Simulation summary

Compound, Symmetry, System, Functional, Polarization anisotropy of the absorption onset with spin-orbit coupling [eV], Absorption coefficient at 589 nm with SOC [per μm], Solar cell efficiency limit η_max at 500 nm absorber thickness including spin-orbit interaction [%], High-frequency dielectric constant in the independent-particle approximation with spin-orbit coupling
trigonal Cu4NaK3Se4, P-3m1, "gap: HSE06, wavelength: 589, thickness: 500", "r2SCAN with spin-orbit coupling, by independent particles and with the shift to HSE06's gap", 2.38, 7.07, 32.8, 5.97